Cu2InF6 (space group C2/m, #12) | hybrid DFT (HSE06) | calculated Eg: 0.0 eV
SrPdPtSn (space group R3m, #160) | DFT (r2SCAN) | calculated Eg: 0.0 eV
Li2TlF5 (space group Cmcm, #63) | hybrid DFT (HSE06) | calculated Eg: 4.8 eV
Ba2MgZn4In3 (space group P-4m2) | DFT (r2SCAN) | calculated Eg: 0.0 eV